Calculated properties

Formula & Case & Functional & Length of the shortest molybdenum–molybdenum bond [Å] & max. Mo-Mo bond distance [Å] & Mo–C(ads) bond length [Å] \\
\hline
pristine molybdenum (110) substrate & surface Mo atom (bonded to 10 Mo, and to 2 C of the adsorbate; 0.1 Å above the adsorbate-free surface's top heavy atom; one of 2 alike) beside intact adsorbed C2H2, coverage = 0.89/nm2 & r2SCAN+rVV10 & 2.70 & 3.18 & 2.30 \\